First-principles data

| compound | case | functional | net spin on all the In atoms [electrons] | net spin on all the Mg atoms [electrons] | net spin on all the O atoms [electrons] |
|---|---|---|---|---|---|
| c-indium oxide | vacancy–magnesium defect pair (V<sub>O</sub>–Mg<sub>In</sub>), +2 charge state, spin-1/2, at the In site with 6 O neighbors at an average distance of 2.19 Å, near-C1 symmetry | DD-PBE0 on HSE06 geometries | -0.02 | -0.01 | 1.03 |